{"compound": "AgAlHg2Te4", "space_group": "I-42m", "system": "at 300 kelvin", "method": "r²SCAN+rVV10", "lattice thermal conductivity (kL) [W m-1 K-1]": 0.55, "isotopically pure κph [W m-1 K-1]": 0.55, "lattice thermal conductivity at a grain size of 100 nm [W m-1 K-1]": 0.42, "lattice thermal diffusivity [mm²/s]": 0.44, "isochoric heat capacity Cv [MJ/(m³ K)]": 1.23, "anharmonic linewidth/frequency (heat-capacity-weighted, %)": 7.5}
{"compound": "Au3Pr3Sb4", "space_group": "I-43d", "method": "r²SCAN+rVV10", "Pr RMS displacement per axis at 298 K [Å]": 0.088, "Au RMS displacement per axis at 298 K [Å]": 0.094, "Sb RMS displacement per axis at 298 K [Å]": 0.082}
{"compound": "cristobalite-type boron arsenate", "method": "r2SCAN", "position of the strongest Raman peak [cm⁻¹]": 495, "percentage contribution of the strongest mode to the total integrated Raman intensity": 44, "scattering efficiency of the strongest Raman line [×10⁻⁹ per cm per sr]": 210, "Raman efficiency (total) [×10⁻⁹ per cm per sr]": 470, "average electronic contribution to the dielectric constant": 2.85}
{"compound": "Bi3FSr5", "space_group": "I4/mcm", "method": "r²SCAN + spin-orbit coupling", "remark": "The undoped crystal's own electrons and holes change the coefficient by 10 μV/K or more up to 10¹⁸ per cm³ at 300 K, up to 10¹⁹ at 600 K and up to 10¹⁹ at 900 K, and the second set's often at heavier doping and lower temperature too. Those values hang on the gap, and on giving electrons and holes the same relaxation time. r2SCAN usually makes a gap too narrow. HSE06 gives these bands a gap of 0.01 eV", "intrinsic carrier density at room temperature [cm^-3]": 2.3e+17, "intrinsic carrier density at 600 K [cm^-3]": 2.4e+18, "intrinsic carrier density at 900 K [cm^-3]": 1e+19}